According to r2SCAN, the point defect Pb$_\text{In}$ in indium phosphide (charge state +1) has a Pb off-centering distance d$_{off}$ of 0.00 Å.
At the r2SCAN level, the point defect Pb$_\text{Ge}$ in zinc-blende GeSi [F-43m, cubic] (ordered model, charge q = 0) shows a Pb off-centering distance d$_{off}$ of 0.00 Å.